Relaxed structures from a DFT study of F on C's site next to Ge on Si's site in SiC (P63mc); 4H polytype

They can include metastable forms, forms that only their symmetry keeps from distorting, and reference structures, such as a clean host or a free molecule. Many lattices were held, and may come from another functional. Learned potentials proposed many of the starting structures, and made any amorphous part.

A supercell with the defect (47 C, 1 F, 1 Ge and 47 Si atoms, charge -1), relaxed in r2SCAN:
96
Lattice="9.2337 5.3311 0 -9.2337 5.3311 0 0 5.3311 10.0772" pbc="T T T"
Si -4.599 2.664 0.007
Si 1.529 2.667 0.009
Si -1.514 2.952 0.018
Si -6.203 5.323 0.004
Si 3.128 5.326 0.004
Si 0.052 5.386 0.004
Si -1.537 7.944 0
Ge 6.348 5.215 0.053
Si -0.083 10.524 0.077
C -1.535 2.656 1.847
C 1.539 2.664 1.894
C -6.161 5.329 1.893
C -3.083 5.337 1.883
C 0.01 5.342 1.889
C 3.086 5.329 1.893
C -4.628 7.998 1.883
C -1.538 7.993 1.894
C 1.553 7.999 1.882
C 4.623 7.995 1.893
C 0.003 10.641 1.938
C 6.151 5.31 2.006
Si 0.007 1.769 2.517
Si -4.617 4.442 2.529
Si 1.544 4.445 2.53
Si 4.609 4.433 2.549
Si -1.536 4.45 2.514
Si -6.155 7.105 2.528
Si -3.09 7.115 2.519
Si 0.014 7.117 2.524
Si 3.084 7.105 2.527
Si 6.154 7.1 2.529
Si 1.552 9.764 2.543
Si -1.538 9.76 2.582
C -1.537 4.403 4.375
C 1.531 4.444 4.409
C -6.159 7.104 4.42
C -3.112 7.126 4.382
C 0.037 7.125 4.388
C 3.083 7.105 4.418
C 6.16 7.107 4.417
C -4.632 9.768 4.441
C -1.531 9.761 4.442
C 1.552 9.768 4.433
C 4.628 9.774 4.407
C 0.001 12.432 4.407
Si 3.061 5.331 5.049
Si -3.022 5.362 5.045
Si -0.052 5.359 5.042
Si -1.538 7.941 5.04
Si -7.699 8.003 5.034
Si -4.623 7.993 5.043
Si 1.545 7.992 5.043
Si 4.622 8.003 5.033
Si 7.698 7.99 5.029
Si -3.077 10.656 5.042
Si 0.004 10.656 5.044
Si 3.096 10.661 5.046
C 0.048 5.29 6.939
Si -1.544 6.229 6.873
C -4.609 7.993 6.936
C 1.532 7.992 6.941
C 4.607 7.987 6.917
C -1.534 8.081 6.917
C 6.102 10.612 6.944
C -6.169 10.663 6.94
C -3.087 10.677 6.93
C 0.013 10.681 6.928
C 3.086 10.662 6.935
C -1.535 13.326 6.917
C 1.546 13.325 6.923
Si -4.634 11.553 7.549
Si 1.514 6.209 7.579
Si -6.155 8.886 7.556
Si -3.074 8.907 7.551
Si 0.003 8.917 7.558
Si 3.08 8.886 7.558
Si 6.145 8.857 7.555
Si -1.537 11.549 7.552
Si 4.631 11.542 7.574
Si 1.555 11.557 7.55
Si 0.006 14.206 7.557
F -1.361 6.924 9.207
C 6.147 8.742 9.429
C 0.008 14.144 9.449
C 1.438 6.204 9.478
C -6.147 8.887 9.453
C -3.099 8.941 9.453
C 3.077 8.88 9.452
C 0.056 8.983 9.461
C -4.667 11.548 9.451
C -1.531 11.527 9.452
C 1.591 11.564 9.451
C 4.681 11.559 9.46
Si -3.111 10.699 10.075
Si -4.639 13.309 10.076
Si 1.57 13.322 10.075

A supercell with the defect (47 C, 1 F, 1 Ge and 47 Si atoms, charge -1), relaxed in HSE06:
96
Lattice="9.2337 5.3311 0 -9.2337 5.3311 0 0 5.3311 10.0772" pbc="T T T"
Si -4.599 2.664 0.006
Si 1.529 2.667 0.008
Si -1.513 2.956 0.018
Si -6.207 5.323 0.003
Si 3.13 5.326 0.003
Si 0.053 5.387 0.003
Si -1.536 7.944 -0.001
Ge 6.346 5.21 0.056
Si -0.093 10.523 0.076
C -1.535 2.657 1.848
C 1.539 2.664 1.894
C -6.162 5.329 1.893
C -3.083 5.337 1.883
C 0.01 5.342 1.889
C 3.087 5.329 1.893
C -4.628 7.998 1.883
C -1.537 7.994 1.894
C 1.553 7.999 1.882
C 4.623 7.995 1.892
C 0.003 10.641 1.939
C 6.152 5.31 2.005
Si 0.007 1.77 2.518
Si -4.618 4.442 2.527
Si 1.545 4.444 2.529
Si -1.536 4.451 2.515
Si -6.155 7.105 2.528
Si -3.09 7.116 2.52
Si 0.014 7.117 2.525
Si 3.084 7.105 2.526
Si 6.155 7.101 2.529
Si 1.552 9.764 2.544
Si 4.609 4.433 2.55
Si -1.537 9.761 2.581
C -1.537 4.404 4.377
C 1.532 4.444 4.408
C -6.159 7.103 4.421
C -3.111 7.125 4.384
C 0.036 7.124 4.39
C 3.083 7.104 4.418
C 6.16 7.107 4.417
C -4.632 9.768 4.442
C -1.531 9.762 4.442
C 1.552 9.768 4.434
C 4.627 9.774 4.406
C 0.001 12.432 4.407
Si 3.06 5.33 5.049
Si -3.025 5.36 5.044
Si -0.048 5.357 5.04
Si -1.538 7.943 5.039
Si -7.699 8.003 5.033
Si -4.622 7.993 5.044
Si 1.545 7.992 5.044
Si 4.622 8.003 5.032
Si 7.698 7.99 5.029
Si -3.077 10.656 5.041
Si 0.005 10.656 5.043
Si 3.096 10.66 5.046
C 0.049 5.289 6.936
Si -1.544 6.229 6.875
C -4.609 7.993 6.937
C 1.533 7.992 6.942
C 4.607 7.987 6.917
C -1.534 8.082 6.916
C 6.101 10.611 6.941
C -6.169 10.663 6.941
C -3.087 10.678 6.93
C 0.013 10.682 6.928
C 3.086 10.662 6.935
C -1.535 13.325 6.918
C 1.546 13.325 6.922
Si -4.634 11.553 7.549
Si 1.514 6.209 7.58
Si -6.155 8.886 7.556
Si -3.074 8.908 7.551
Si 0.004 8.917 7.557
Si 3.08 8.886 7.558
Si 6.145 8.857 7.554
Si -1.537 11.549 7.552
Si 4.632 11.542 7.574
Si 1.556 11.557 7.55
Si 0.006 14.205 7.557
F -1.366 6.927 9.213
C 6.147 8.743 9.429
C 0.009 14.143 9.449
C 1.432 6.202 9.479
C -6.147 8.887 9.453
C -3.1 8.944 9.453
C 3.077 8.879 9.452
C 0.057 8.985 9.461
C -4.67 11.548 9.451
C -1.531 11.526 9.452
C 1.594 11.564 9.451
C 4.689 11.557 9.462
Si -3.112 10.701 10.074
Si -4.639 13.308 10.075
Si 1.57 13.322 10.075

A supercell with the defect (47 C, 1 F, 1 Ge and 47 Si atoms, charge -1), relaxed in PBEsol:
96
Lattice="9.2337 5.3311 0 -9.2337 5.3311 0 0 5.3311 10.0772" pbc="T T T"
Si -4.602 2.663 0.005
Si 1.532 2.667 0.008
Si -1.513 2.955 0.022
Si -6.204 5.325 0.002
Si 3.129 5.327 0.002
Si 0.052 5.388 0.004
Si -1.537 7.95 0.001
Si -4.638 7.98 -0.001
Ge 6.334 5.222 0.051
Si -0.076 10.535 0.072
C -1.536 2.656 1.851
C 1.54 2.664 1.894
C -6.161 5.33 1.892
C -3.083 5.336 1.884
C 0.009 5.341 1.89
C 3.086 5.329 1.892
C -4.627 7.998 1.884
C -1.538 7.995 1.896
C 1.549 7.999 1.882
C 4.621 7.994 1.892
C 0.003 10.645 1.935
C 6.149 5.313 2.002
Si 0.007 1.771 2.52
Si -4.62 4.441 2.525
Si 1.546 4.443 2.526
Si 4.608 4.433 2.549
Si -1.537 4.451 2.515
Si -6.154 7.105 2.529
Si -3.089 7.114 2.522
Si 0.012 7.116 2.527
Si 3.081 7.105 2.526
Si 6.154 7.102 2.53
Si 1.551 9.764 2.542
Si -1.538 9.764 2.576
C -1.537 4.41 4.384
C 1.536 4.439 4.407
C -6.157 7.101 4.42
C -3.105 7.12 4.39
C 0.03 7.119 4.397
C 3.081 7.102 4.417
C 6.16 7.108 4.418
C -4.63 9.765 4.441
C -1.53 9.764 4.44
C 1.551 9.765 4.433
C 4.623 9.769 4.405
C 0 12.433 4.407
Si -0.032 5.348 5.036
Si -3.041 5.351 5.04
Si -7.697 7.998 5.035
Si -4.622 7.99 5.046
Si -1.538 7.955 5.035
Si 1.544 7.99 5.046
Si 4.619 7.997 5.033
Si 7.698 7.99 5.032
Si -3.079 10.657 5.041
Si 0.006 10.657 5.044
Si 3.092 10.659 5.047
Si 3.064 5.33 5.05
C 0.047 5.291 6.931
Si -1.545 6.229 6.912
C -4.609 7.992 6.938
C 1.533 7.992 6.942
C 4.606 7.987 6.916
C -1.534 8.079 6.913
C 6.102 10.613 6.936
C -6.169 10.663 6.939
C -3.086 10.677 6.929
C 0.012 10.681 6.928
C 3.085 10.662 6.934
C -1.535 13.325 6.919
C 1.545 13.326 6.922
Si -4.633 11.553 7.547
Si 1.554 11.557 7.549
Si 1.518 6.209 7.577
Si -6.157 8.887 7.556
Si -3.075 8.909 7.551
Si 0.005 8.919 7.559
Si 3.081 8.887 7.559
Si 6.143 8.857 7.555
Si -1.538 11.547 7.553
Si 4.627 11.542 7.572
Si 0.006 14.207 7.556
F -1.343 6.9 9.202
C 6.147 8.75 9.429
C -4.667 11.55 9.449
C 1.592 11.567 9.449
C 0.006 14.152 9.446
C 1.44 6.205 9.476
C -6.147 8.889 9.452
C -3.101 8.937 9.45
C 3.077 8.881 9.452
C 0.059 8.982 9.459
C -1.531 11.528 9.453
C 4.683 11.558 9.46
Si -3.11 10.7 10.074
Si 1.568 13.326 10.075

A supercell with the defect (47 C, 1 F, 1 Ge and 47 Si atoms, charge -1), relaxed in RPBE:
96
Lattice="9.2337 5.3311 0 -9.2337 5.3311 0 0 5.3311 10.0772" pbc="T T T"
Si -4.602 2.663 0.006
Si 1.531 2.665 0.008
Si -1.514 2.959 0.021
Si -6.207 5.324 0.003
Si 3.131 5.327 0.002
Si 0.053 5.387 0.004
Si -1.536 7.945 0
Ge 6.349 5.216 0.052
Si -0.086 10.528 0.075
C -1.536 2.654 1.85
C 1.54 2.664 1.894
C -6.161 5.33 1.892
C -3.083 5.337 1.883
C 0.01 5.341 1.89
C 3.086 5.329 1.892
C -4.628 7.998 1.883
C -1.537 7.995 1.895
C 1.551 7.999 1.882
C 4.622 7.995 1.893
C 0.004 10.644 1.938
C 6.15 5.313 2.008
Si 0.008 1.771 2.519
Si -4.619 4.442 2.527
Si 1.546 4.444 2.528
Si 4.608 4.433 2.55
Si -1.536 4.451 2.514
Si -6.155 7.105 2.529
Si -3.089 7.115 2.52
Si 0.013 7.117 2.525
Si 3.082 7.105 2.527
Si 6.154 7.103 2.531
Si 1.552 9.764 2.543
Si -1.537 9.763 2.579
C -1.537 4.406 4.38
C 1.533 4.443 4.408
C -6.158 7.103 4.42
C -3.109 7.123 4.386
C 0.034 7.122 4.393
C 3.082 7.104 4.417
C 6.16 7.108 4.418
C -4.631 9.767 4.441
C -1.53 9.763 4.442
C 1.552 9.766 4.433
C 4.627 9.773 4.407
C 0.001 12.433 4.407
Si -3.033 5.356 5.042
Si -0.04 5.353 5.038
Si -7.698 8.001 5.034
Si -4.622 7.992 5.045
Si -1.538 7.95 5.036
Si 1.545 7.991 5.046
Si 4.62 8.001 5.033
Si 7.698 7.99 5.031
Si -3.079 10.657 5.041
Si 0.007 10.657 5.044
Si 3.095 10.661 5.047
Si 3.062 5.331 5.05
C 0.047 5.29 6.937
Si -1.545 6.229 6.888
C -4.609 7.993 6.938
C 1.533 7.992 6.943
C 4.605 7.988 6.916
C -1.534 8.082 6.914
C 6.102 10.612 6.944
C -6.169 10.663 6.94
C -3.087 10.679 6.929
C 0.014 10.682 6.928
C 3.086 10.662 6.935
C -1.535 13.325 6.918
C 1.546 13.326 6.922
Si -4.634 11.554 7.548
Si 1.555 11.557 7.549
Si 1.517 6.21 7.58
Si -6.156 8.887 7.557
Si -3.076 8.91 7.55
Si 0.005 8.919 7.557
Si 3.081 8.887 7.559
Si 6.144 8.855 7.554
Si -1.537 11.547 7.553
Si 4.628 11.543 7.574
Si 0.006 14.205 7.557
F -1.362 6.901 9.199
C 6.147 8.74 9.426
C -4.67 11.549 9.45
C 1.594 11.565 9.449
C 0.008 14.146 9.446
C 1.435 6.203 9.478
C -6.147 8.888 9.452
C -3.104 8.94 9.451
C 3.077 8.88 9.452
C 0.06 8.981 9.458
C -1.53 11.525 9.452
C 4.685 11.558 9.461
Si -3.112 10.701 10.074
Si -4.64 13.31 10.076
Si 1.57 13.324 10.075
